crystal  space group  theory  result
Co3Ag4Cu  P2/m  EAM (force field)  average volume per atom 14.4 Å3/atom
TiAg  I41/amd  HSE  magnetic moment 0.93 Bohr magnetons per atom
SnGe$_{3}$Se$_{3}$Te  No. 38  GGA-PBEsol  lowest ω$_{opt}$(Γ) (< 0 if imaginary) 18.83 cm⁻¹
Al$_{8}$Ru$_{2}$Ni$_{3}$Rh$_{3}$  No. 123  GGA-PBEsol  bulk elastic modulus 200 GPa